rhombohedral GdY<sub>2</sub>Ni<sub>9</sub> (10-14) in R-3m by DFT (r2SCAN) => work function 3.2 eV
Zr3S4 in Cmmm by DFT (r2SCAN) => mean ε2 of the transitions between bands from 800 to 2500 nm 20.4, mean absorption of a small sphere in water from 700 to 1350 nm 5.3 μm² per μm³, mean absorption of a small sphere in water from 400 to 700 nm 40.3 μm² per μm³